DFT results

Q: What does DFT-HSE06 give for the AlB$_2$ (10-11) surface (#191) (film thickness 6.1 Å)?
A: The calculated band gap is 0.00 eV.

Q: What does rev-vdW-DF2 give for Sr$_{Zr}$ in 1T-Te$_2$Zr (#164) (1/9 substitution) (remark: doubtful)?
A: The electronic density of states near the Fermi level (within about 0.4 eV) is 0.328 states/eV per atom.

Q: What does DFT (LDA) give for Vac$_{Cu}^{×}$ in BCaCuN (#129) (simulation box of 32 atoms)?
A: The electronic density of states near the Fermi level (within about 0.4 eV) is 0.277 states/eV per atom.

Q: What does BEEF-vdW give for the MgO$_4$Ru (001) surface (#13) (film thickness 10.1 Å) (remark: doubtful: it includes the strain energy of another functional's geometry)?
A: The surface formation energy is 0.98 J/m².